Simulation summary

* cubic Nb in Im-3m, #229, freestanding 1.15-nm-thick (111)-oriented thin film, 12 atomic layers thick, [1-21] transport direction, T = 300 K: PBEsol on rescaled r2SCAN geometries (remark: not checked against measurements; functionals differ widely on its moments) width-normalised Sharvin conductance GSh/W 8.01 G₀/nm, Sharvin conductance per unit cross section GSh/A 0.545 ×10¹⁵ S/m², per-area ballistic conductance ratio (G/A)/(G/A)_bulk 0.283, bulk-normalized conductivity (CRTA, same τ as bulk) 0.109
* low-density non-crystalline InGaZnO4 (mass density 5.53 g/cm³), O atom (bonded to 2 In and 2 Zn at 1.91 to 2.27 Å), pristine, quenched model 4: r²SCAN (remark: such values missed their lab check; a learned potential made the glass) ¹⁷O NMR quadrupolar coupling parameter C_Q 3.47 MHz, asymmetry parameter η of the electric field gradient tensor 0.42
* SiH2SiH2 adsorbed on Si-terminated IrSi(011) (axes b < a < c): RPBE//rev-vdW-DF2 (remark: the same calculation in rev-vdW-DF2 missed its lab check; an adsorbate has partly split; a pose with a barely broken bond is lower; some starts fell apart, so it may be short-lived) E_form using SiH4 gas and H2 gas as references -1.05 eV
* beta-Si3N4, Rh substitutional on Si, spin state with total moment 2 μB for defect charge -1 and 3 μB for defect charge -2: HSE (remark: such values missed their lab check) lattice relaxation energy in charge state -1, starting from the relaxed structure of charge state -2 0.79 eV, S (q = -1, from the q = -2 geometry) 17, ħΩ (charge -1, -1/-2 configuration coordinate) 38 meV, lattice relaxation energy in charge state -2, starting from the relaxed structure of charge state -1 0.87 eV, S (q = -2, from the q = -1 geometry) 19, ħΩ (charge -2, -1/-2 configuration coordinate) 39 meV